With DFT-PBEsol, we obtain for neutral interstitial C (C_i) in Pt2MnZr in #123 (calculated in a cell of 32 atoms) an electronic DOS in a window of about ±0.4 eV centered on the Fermi energy of 0.592 states/eV per atom, a spin polarization P close to the Fermi level of -56.02 %, a net spin magnetic moment per cell of 20.68 μB and a largest single-site spin moment (m_max) of 2.899 μB.

Calculations on P at the S position (PS) (site 7 of 7) in W2Ta2S7Se in #8 (sublattice concentration 1/21) with r2SCAN+D3(BJ) yield an electronic DOS in a window of about ±0.4 eV centered on the Fermi energy of 0.307 states/eV per atom.

With HISS, we obtain for neutral interstitial Sr (Sr_i) in ZnCuPtSr in #160 (calculated in a cell of 32 atoms) an electronic DOS in a window of about ±0.4 eV centered on the Fermi energy of 0.311 states/eV per atom.

With hybrid DFT (HSE06), we obtain for W15Li in #166 (near configuration) an electronic DOS in a window of about ±0.4 eV centered on the Fermi energy of 0.376 states/eV per atom.

With HSE12, we obtain for B at the C position (BC) (next to 3 Hf and 3 Ti) in TiHf3C2S2 in #156 (sublattice concentration 1/8) an electronic DOS in a window of about ±0.4 eV centered on the Fermi energy of 0.156 states/eV per atom.

Calculations on Ag at the Cu position (AgCu) (site 1 of 2) in Cu3Au5 in #123 (16.7% Ag doping) with rev-vdW-DF2 yield an electronic DOS in a window of about ±0.4 eV centered on the Fermi energy of 0.296 states/eV per atom.

With DFT-PBEsol, we obtain for Co substituting for Ni in Na2TiNi2S4 in P-1 (1 in 6) an electronic DOS in a window of about ±0.4 eV centered on the Fermi energy of 0.579 states/eV per atom, a spin polarization P close to the Fermi level of -14.54 %, a net spin magnetic moment per cell of 2.827 μB and a largest single-site spin moment (m_max) of 1.297 μB.

With HSE12, we obtain for Ta at the Nb position (Ta_Nb) in InVNbC in #164 (sublattice concentration 1/8) an electronic DOS in a window of about ±0.4 eV centered on the Fermi energy of 0.356 states/eV per atom.

With DFT-PBEsol, we obtain for YNiCuSi2 in I-4m2 an electronic DOS in a window of about ±0.4 eV centered on the Fermi energy of 0.417 states/eV per atom.

Calculations on Sn at the Ni position (SnNi) (site 1 of 2) in Ni4BaO8 in #166 (sublattice concentration 1/8) with hybrid DFT (HSE06) (remark: doubtful: the cells may differ in a second way, such as a distortion that only some of them made, so their differences needn't come from the stated change) yield an electronic DOS in a window of about ±0.4 eV centered on the Fermi energy of 0.007 states/eV per atom.

With optPBE-vdW, we obtain for AlTi2O5 in #63 an electronic DOS in a window of about ±0.4 eV centered on the Fermi energy of 0.453 states/eV per atom.

Calculations on W at the Zr position (WZr) in Zn3NiZr2 in #194 (sublattice concentration 1/12) with DFT-PBEsol yield an electronic DOS in a window of about ±0.4 eV centered on the Fermi energy of 0.885 states/eV per atom.

With GAM, we obtain for NbTi5Si6 in Immm an electronic DOS in a window of about ±0.4 eV centered on the Fermi energy of 0.624 states/eV per atom.

With DFT-PBEsol, we obtain for Cu2Pd5AgFe in #42 an electronic DOS in a window of about ±0.4 eV centered on the Fermi energy of 0.689 states/eV per atom, a spin polarization P close to the Fermi level of -37.06 %, a largest single-site spin moment (m_max) of 3.222 μB and a ΔE_mix vs. Fmmm FePd6Cu2 and Fmmm FeAg6Cu2 of -9.802 meV per atom.

With r2SCAN+D3(BJ)+SOC, we obtain for neutral interstitial Te (Te_i) in Pt2Te3 in #167 (calculated in a cell of 30 atoms) an electronic DOS in a window of about ±0.4 eV centered on the Fermi energy of 0.507 states/eV per atom.

Calculations on a neutral Zn vacancy in Pd8Zn2As in Immm (33-atom cell) with hybrid DFT (HSE06) yield an electronic DOS in a window of about ±0.4 eV centered on the Fermi energy of 0.305 states/eV per atom.